Computed values

* amorphous In-Ga-Zn oxide (In:Ga:Zn = 2:3:1), O atom (bonded to 1 In and 2 Ga; 3.79 Å from the defect) at interstitial H (charge +1; as a hydroxyl; nearest metals Ga at 2.3 Å, Ga at 2.5 Å, Ga at 2.5 Å, Ga at 2.9 Å and Zn at 3.0 Å): r2SCAN (remark: not checked against measurements; a learned potential made the glass; includes a lasting rearrangement of the glass; without the cell's charged background, about 0.2 eV higher per unit of positive charge; with the core hole its sign may differ) O 1s binding energy shift in the initial-state approximation, relative to the O mean in the pristine film -0.08 eV, initial-state O 1s core-level shift (CLS) from the same atom's binding energy in the pristine structure 0.08 eV
* amorphous Ga2O3, O atom (bonded to 3 Ga; 3.63 Å from the defect) (the higher in shift of 2 such) at an O vacancy (charge +2; the missing O was bonded to 3 Ga; nearest metals Ga at 1.7 Å, Ga at 2.1 Å, Ga at 2.8 Å, Ga at 3.1 Å and Ga at 3.6 Å): r2SCAN (remark: not checked against measurements; a learned potential made the glass; includes a lasting rearrangement of the glass; without the cell's charged background, about 0.2 eV higher per unit of positive charge; with the core hole its sign may differ) O 1s binding energy shift in the initial-state approximation, relative to the O mean in the pristine film 0.91 eV, initial-state O 1s core-level shift (CLS) from the same atom's binding energy in the pristine structure 0.11 eV
* amorphous In-Ga oxide (In:Ga = 2:1), O atom (bonded to 3 In and 1 Ga; 3.85 Å from the defect) at an O vacancy holding two H (charge +2; as one H on metal and a hydroxyl; the missing O was bonded to 4 In; nearest metals In at 2.1 Å, In at 2.2 Å, In at 2.5 Å, In at 2.6 Å and Ga at 3.6 Å): r2SCAN (remark: not checked against measurements; a learned potential made the glass; without the cell's charged background, about 0.2 eV higher per unit of positive charge; with the core hole its sign may differ) O 1s binding energy shift in the initial-state approximation, relative to the O mean in the pristine film 0.30 eV, initial-state O 1s core-level shift (CLS) from the same atom's binding energy in the pristine structure 0.11 eV
* a-In–Ga–Zn–O with cation ratio In:Ga:Zn = 2:1:2, O atom (bonded to 1 In, 1 Ga and 1 Zn; 3.22 Å from the defect) at an O vacancy (charge +2; the missing O was bonded to 3 In; nearest metals In at 2.3 Å, In at 2.4 Å, In at 2.5 Å, Zn at 3.2 Å and In at 3.4 Å): r2SCAN (remark: not checked against measurements; a learned potential made the glass; includes a lasting rearrangement of the glass; without the cell's charged background, about 0.2 eV higher per unit of positive charge; with the core hole its sign may differ) O 1s binding energy shift in the initial-state approximation, relative to the O mean in the pristine film -0.29 eV, initial-state O 1s core-level shift (CLS) from the same atom's binding energy in the pristine structure 0.24 eV